DFT results

formula  symmetry  functional  inverse range of the screening [Å⁻¹]
Rb2Si4O9  P63/m  a fit to the RPA's screening (on r2SCAN's bands)  1.44
monoclinic Rb2MgZn2Si2H10  C2/m  a fit to the RPA's screening (on r2SCAN's bands)  1.12
CaBAsO5  P21/c  a fit to the RPA's screening (on r2SCAN's bands)  1.44
tetragonal calcium tin telluride Ca2SnTe3  I4/mmm  a fit to the RPA's screening (on r2SCAN's bands)  1.13
tetragonal cadmium beryllium telluride Cd4BeTe5  I-4  a fit to the RPA's screening (on r2SCAN's bands)  1.15
monoclinic CuAlTeS  Cc  a fit to the RPA's screening (on r2SCAN's bands)  1.23
orthorhombic HgZn2Si3As6  Fdd2  a fit to the RPA's screening (on r2SCAN's bands)  1.20
orthorhombic CaTeO4  Pbcn  a fit to the RPA's screening (on r2SCAN's bands)  1.40